Simulation summary

- Ti5Si2Sb2 (Cmce): r2SCAN+rVV10 V/N 17.3 Å³ per atom